Computed values

With HSE06 hybrid DFT, we obtain for Tl$_{2}$LaNpS$_{4}$ (P2/m, no. 10) a computed lowest direct bandgap of 2.05 eV. With r2SCAN meta-GGA, we obtain for Ti4GaN2 (Cmcm) an electronic DOS at the Fermi energy of 0.43 per eV per atom. With r2SCAN+rVV10, we obtain for CsK$_{3}$Na$_{2}$Bi$_{2}$ (P3m1, no. 156) a computed energy band gap of 0.37 eV. Calculations on ScPd$_{8}$Cu$_{2}$ (C2/m, no. 12) with r2SCAN meta-GGA yield an ω$_{p}$ of 3.67 eV, an RMS Fermi velocity of 3.64 ×10⁵ m/s, a bulk resistivity × electron mean free path of 15.8 ×10⁻¹⁶ Ω m², a minimum plasma frequency of 3.05 eV, a Drude plasma energy (maximum over directions) of 4.01 eV and a product of bulk resistivity and mean free path (ρ$_{0λ}$) along the optimal axis of 12.9 ×10⁻¹⁶ Ω m². With r2SCAN+rVV10, we obtain for TbPuPBr$_{2}$ (P3m1, no. 156) a lightness (L*) of 49, an a* of -1, a CIELAB b* of -10 and a CIELAB chroma of 10. Calculations on RbGdMnS3 (Cmcm) with r2SCAN+rVV10 shifted to the HSE06 gap yield a RI (long-wavelength limit) of 2.17, a high-frequency dielectric constant of 4.71, a refractive index n (λ = 589 nm) of 2.28, a Δn (long-wavelength limit) of 0.184, an optical birefringence at 589 nm of 0.242 and a V-number of 14. With r2SCAN meta-GGA, we obtain for PuTh2Na3N6 (No. 12) an absolute value of the spin moment μ$_{S}$ at the Pu site (SOC included) of 1.28 μ_B and a total spin magnetization with SOC of 0.95 μB per formula unit. Calculations on FePd$_{3}$Cu$_{2}$ (Cmmm, no. 65) with HSE06 hybrid DFT yield a computed energy band gap of 0.00 eV. Calculations on Zr$_{3}$CNS (P$\bar{3}$m1, no. 164) with r2SCAN meta-GGA yield a ħω_p (intraband, unscreened) of 3.13 eV, a minimum unscreened plasma energy over polarizations of 2.90 eV, a lowest plasmon excitation energy of 20.41 eV, a plasmonic quality factor −ε$_{1}$/ε$_{2}$ at 633 nm of 0.54, a percentage of solar radiation absorbed by an opaque slab of 39 % and a fraction of daylight transmitted by a 10-nm-thick film of 32 %. With r2SCAN meta-GGA, we obtain for Eu$_{2}$RhSbO$_{7}$ (Imma, no. 74) a shortest Sb–O distance of 1.98 Å, a shortest Rh–O distance of 2.01 Å and a shortest Eu–O distance of 2.23 Å. With r2SCAN meta-GGA, we obtain for Pt$_{6}$AgIn$_{8}$ (R$\bar{3}$, no. 148) a heat of formation of -0.55 eV/atom. With r2SCAN meta-GGA, we obtain for Y$_{2}$CuO$_{4}$ (I4/mmm, no. 139) a m$_{e}$* (∥ ab) of 0.58 mₑ. Calculations on Mg$_{6}$InSn$_{2}$ (Immm, no. 71) with r2SCAN meta-GGA yield a V/N of 22.9 Å^3/atom. Calculations on Y$_{2}$CuZn$_{16}$ (R3m, no. 160) with r2SCAN meta-GGA yield a reflectivity at 450 nm of 63 %, a reflectivity at 550 nm of 55 %, a reflectivity at 633 nm of 55 % and a reflectivity at 650 nm of 56 %. Calculations on Sc$_{3}$RuGaAl$_{2}$Ge$_{2}$ (Amm2, no. 38) with r2SCAN meta-GGA yield an electron occupation of the 3d subshell per scandium atom of 1.8, a barycentre of the filled part of the Sc 3d band referenced to the Fermi energy of -2.15 eV, an electron occupation of the 4d subshell per ruthenium atom of 7.6, a barycentre of the filled part of the Ru 4d band referenced to the Fermi energy of -2.16 eV, an electron occupation of the 4s subshell per gallium atom of 1.1 and a barycentre of the filled part of the Ga 4s band referenced to the Fermi energy of -7.09 eV. With r2SCAN+rVV10, we obtain for GaGeSe$_{3}$ (P$\bar{3}$1m, no. 162) a size of the Ge NMR quadrupolar coupling C$_{Q}$ of 33.9 MHz, a highest-frequency Ge NQR line of 5.65 MHz, a V$_{zz}$ at the Se nucleus of 24.2 ×10²¹ V/m² and a quadrupole asymmetry parameter for selenium of 0.26. Calculations on HfZr$_{2}$NiPd$_{3}$As$_{4}$ (Pm, no. 6) with r2SCAN meta-GGA yield a ρλ product along the least favorable axis of 252 ×10⁻¹⁶ Ω m². Calculations on Hf$_{4}$Zr$_{2}$Ga$_{3}$N$_{3}$ (C2/c, no. 15) with r2SCAN meta-GGA yield an electron occupation of the 4p subshell per gallium atom of 2.2, a barycentre of the filled part of the Ga 4p band referenced to the Fermi energy of -2.75 eV, an electron occupation of the 2p subshell per nitrogen atom of 4.0 and a barycentre of the filled part of the N 2p band referenced to the Fermi energy of -5.73 eV. With r2SCAN+rVV10, we obtain for RbNaYCl$_{5}$ (C2/c, no. 15) a heat of formation of -2.45 eV/atom. With r2SCAN meta-GGA, we obtain for NiAgIn (Cmcm, no. 63) a V$_{zz}$ at the Ni nucleus of -0.83 ×10²¹ V/m², a quadrupole asymmetry parameter for nickel of 0.14, a size of the Ni NMR quadrupolar coupling C$_{Q}$ of 3.24 MHz, a highest-frequency Ni NQR line of 1.63 MHz, a V$_{zz}$ at the Ag nucleus of -1.39 ×10²¹ V/m² and a quadrupole asymmetry parameter for silver of 0.43. With r2SCAN meta-GGA, we obtain for Sc$_{5}$Rh$_{6}$Au (Immm, no. 71) a V/N of 16.2 Å^3/atom. With r2SCAN+rVV10, we obtain for K$_{5}$PaTe$_{5}$ (C2/m, no. 12) a centroid of the occupied Te 5s PDOS (E$_{VBM}$ = 0) of -9.48 eV, an electron occupation of the 5p subshell per tellurium atom of 4.8 and a centroid of the occupied Te 5p PDOS (E$_{VBM}$ = 0) of -1.03 eV. With r2SCAN meta-GGA, we obtain for Sn$_{6}$TaOF$_{15}$ (Cc, no. 9) a VB1–VB2 splitting of 0.06 eV. With r2SCAN meta-GGA, we obtain for La4IrAu2 (C2/m) a ρλ product along the least favorable axis of 26.3 ×10⁻¹⁶ Ω m² and a degree of spin polarization of the current of 1 %.